## BaCd<sub>2</sub>P<sub>2</sub> (space group P-3m1), -1.5% biaxial strain in the (11-20) plane
DFT (r2SCAN) results
strain component in the direction normal to (11-20): 0.906 %

## 2H-MoTe<sub>2</sub> (space group P6<sub>3</sub>/mmc), +0.75% biaxial strain in the (11-20) plane
r²SCAN+rVV10 results
strain component in the direction normal to (11-20): -0.243 %

## HfZrSnTe6 (space group P3m1), -0.8% biaxial strain in the (11-20) plane
r²SCAN+rVV10 results
strain component in the direction normal to (11-20): 0.373 %

## ZrMo2SiC4 (space group P3m1), -0.5% biaxial strain in the (11-20) plane
DFT (r2SCAN) results
strain component in the direction normal to (11-20): 0.457 %

## ordered Ga<sub>0.5</sub>Al<sub>0.5</sub>Sb<sub>0.625</sub>As<sub>0.375</sub> (space group P3m1), -2.25% biaxial strain in the (11-20) plane
DFT (r2SCAN) results
strain component in the direction normal to (11-20): 1.526 %

## In2CoNiSn2 (space group R3m), +1.6% biaxial strain in the (11-20) plane
DFT (r2SCAN) results
strain component in the direction normal to (11-20): -1.449 %

## MoN (space group P6<sub>3</sub>/mmc), -1% biaxial strain in the (11-20) plane
DFT (r2SCAN) results
strain component in the direction normal to (11-20): 0.715 %

## Mg<sub>3</sub>Y<sub>3</sub>Au<sub>2</sub>Cu (space group P-62m), +1.2% biaxial strain in the (11-20) plane
DFT (r2SCAN) results
strain component in the direction normal to (11-20): -1.278 %